First-principles data

According to r²SCAN+rVV10, TaTeSe (P21/m) has a stiffness matrix element C46 of -6.0 GPa.

According to r2SCAN, RuBe2 (P63/mmc) has a ħω_p of 4.07 eV, an RMS Fermi velocity of 3.16 ×10⁵ m/s, a ρλ of 10.4 ×10⁻¹⁶ Ω m², a smallest principal plasma frequency of 3.95 eV, a maximum plasma energy ħω_p of 4.14 eV and a resistivity–mean free path product along the best axis of 10.3 ×10⁻¹⁶ Ω m².